Computed values

| Formula | System | Theory | Remark | Energy of molecular adsorption, with negative values meaning bound [eV] |
|---|---|---|---|---|
| pristine W(110) | 1-hexene adsorbed, in-plane cell area 1.13 nm² | RPBE//r2SCAN+rVV10 | not checked against measurements | -0.64 |
| methylated amorphous SiO2 (a model of SiOCH), with 2.8 Si-CH3 and 1.4 OH per nm² | MoO2Cl2 adsorbed on a full inhibitor layer of trimethoxy(propyl)silane (bound by Si(nPr)(OMe)3 + H* → SiC5H13O2* + CH4O; 0.7 per nm²), 1.45 nm² cell | optB88-vdW//r2SCAN+rVV10 | not checked against measurements; one patch of a glass that a learned potential made; the slab may have a lower form | -0.56 |
| bare Ru(0001) | AlCl3 adsorbed, 1.01 nm² cell | RPBE//r2SCAN+rVV10 | not checked against measurements | -1.11 |
| β-Si3N4(0001) with 6.0 OH and 6.0 NH per nm², carrying the product of O-H* + Ru(tmm)(CO)3 → O-Ru(CO)3(tmm·H)* | H2 adsorbed, in-plane cell area 1.50 nm² | r2SCAN+rVV10 | not checked against measurements; the slab has a lower form | -0.08 |